Calculated properties

silver gold chloride AgAuCl4 (space group C2/c), +2% (001) biaxial strain / DFT (LDA) / lowest zone-center optical phonon frequency (negative if imaginary) 34.32 cm-1
Ca2MoInN (space group P4/mmm) / DFT-PBEsol / lowest zone-center optical phonon frequency (negative if imaginary) 38.16 cm-1
strontium chromium niobium oxide Sr2CrNbO6 (space group C2/m), pressurized to 2 GPa / DFT-r2SCAN (remark: not the ground state) / lowest zone-center optical phonon frequency (negative if imaginary) 36.33 cm-1
PbRuTeO6 (space group P312), pressurized to 2.5 GPa / DFT-r2SCAN / lowest zone-center optical phonon frequency (negative if imaginary) 82.06 cm-1